DFT results

When NiRhSi [Pnma, orthorhombic] is calculated with DFT (r2SCAN), the nearest-neighbour bond length d(Ni–Si) is 2.26 angstrom and the nearest-neighbour bond length d(Rh–Si) is 2.44 angstrom. When Sc2Ru5GeSi2 [P4/mbm, tetragonal] is calculated with DFT (r2SCAN), the nearest-neighbour bond length d(Ru–Si) is 2.34 angstrom, the nearest-neighbour bond length d(Ru–Ge) is 2.60 angstrom and the nearest-neighbour bond length d(Sc–Si) is 2.73 angstrom. When Sc2TiNiCu2Al3 [Amm2] is calculated with DFT (r2SCAN), the nearest-neighbour bond length d(Ni–Al) is 2.41 angstrom, the nearest-neighbour bond length d(Cu–Al) is 2.57 angstrom, the nearest-neighbour bond length d(Ti–Cu) is 2.66 angstrom and the nearest-neighbour bond length d(Sc–Cu) is 2.72 angstrom. We ran DFT (r2SCAN) on Sc2ZrP [Cmcm, orthorhombic] and found that its nearest-neighbour bond length d(Sc–P) is 2.70 angstrom and its nearest-neighbour bond length d(Zr–P) is 2.74 angstrom. We ran r2SCAN+U on PdCrF6 [P-1] and found that its nearest-neighbour bond length d(Cr–F) is 1.87 angstrom and its nearest-neighbour bond length d(Pd–F) is 1.98 angstrom. We ran r2SCAN+rVV10 on Rb2NbCl4F2 [C2/m, monoclinic] and found that its nearest-neighbour bond length d(Nb–F) is 1.91 angstrom, its nearest-neighbour bond length d(Nb–Cl) is 2.45 angstrom and its nearest-neighbour bond length d(Rb–F) is 3.06 angstrom. We ran r2SCAN+rVV10 on Li3PaPu2Te6 [C2/m, monoclinic] and found that its nearest-neighbour bond length d(Li–Te) is 3.03 angstrom, its nearest-neighbour bond length d(Pa–Te) is 3.09 angstrom and its nearest-neighbour bond length d(Pu–Te) is 3.15 angstrom. When Ca3PdIn3Si2 [P-62m, hexagonal] is calculated with DFT (r2SCAN), the nearest-neighbour bond length d(In–Si) is 2.79 angstrom, the nearest-neighbour bond length d(Pd–In) is 2.85 angstrom and the nearest-neighbour bond length d(Ca–Pd) is 3.04 angstrom.